First-principles data

Crystal	Space group	Functional	Result
AgBa2Sn7	P-4m2	r²SCAN	electrons per atom (filled shells, Ba 5p) 6.0; band centre from the Fermi level (filled shells, Ba 5p) -14.54 eV; electrons per atom (filled shells, Ag 4d) 9.9; band centre from the Fermi level (filled shells, Ag 4d) -4.71 eV; electrons per atom (filled shells, Sn 5s) 1.5; band centre from the Fermi level (filled shells, Sn 5s) -7.39 eV
Te3Br	P-1	r2SCAN+rVV10 shifted to the HSE06 gap	refractive index at 589 nm (at 19° from c) 3.97; refractive index at 589 nm (at 29° from a) 5.10; refractive index at 589 nm (at 44° from b) 5.64